Relaxed structures from a DFT study of the gas-phase protolysis Sb(N(CH3)2)3 + HCl → Sb(N(CH3)2)2Cl + HN(CH3)2

They can include metastable forms and fragments. Learned potentials proposed many of the starting structures.

The products' complex (6 C, 1 Cl, 19 H, 3 N and 1 Sb atoms, singlet), relaxed in ωB97X-D3(BJ):
30
pbc="F F F"
Sb 0.027 0.016 0.808
C -1.56 -1.198 -1.373
H -2.158 -0.458 -1.946
H -2.115 -1.453 -0.457
H -1.503 -2.118 -1.985
N -0.235 -0.72 -1.043
C 0.581 -0.388 -2.184
H 0.162 0.436 -2.799
H 0.678 -1.267 -2.85
H 1.594 -0.11 -1.862
C 1.166 3.245 0.407
H 2.165 2.883 0.687
H 1.244 4.286 0.038
H 0.541 3.252 1.315
N 0.578 2.336 -0.569
C -0.73 2.762 -1.043
H -1.44 2.746 -0.199
H -1.097 2.06 -1.806
H -0.732 3.785 -1.468
C 0.319 -3.002 1.094
H -0.356 -3.869 1.228
H 0.512 -2.877 0.019
H 1.28 -3.241 1.592
N -0.281 -1.796 1.624
C -0.513 -1.844 3.053
H -1.25 -2.628 3.311
H 0.411 -2.054 3.629
H -0.919 -0.882 3.41
Cl 2.417 -0.089 0.713
H 1.213 2.188 -1.343
